compound & symmetry & method & remark & formation energy per atom [eV per atom] \\
\hline
Ti2SSe2Te & P3m1 & rVV10 & - & -1.06 \\
CuZr2Sb3 & P-4m2, No. 115 & rSCAN & doubtful: it includes the strain energy of another functional's geometry & -0.53 \\
Ta4Nb2V & Cmmm & BLYP & doubtful: it includes the strain energy of another functional's geometry & 0.13 \\
AuNi3 & Pm-3m & MACE-MPA-0 (machine-learned potential) & - & 0.10 \\
Rb6OTe2 & P-3m1, No. 164 & DFT-PBEsol & - & -1.01 \\
TiRu2 & Cmmm, No. 65 & DFT-PBEsol & - & -0.26 \\
Fr6Te2SeS & P3 & r2SCAN+SOC & - & -1.15 \\
γ-SrRh2As2 & - & DFT-r2SCAN & - & -0.90 \\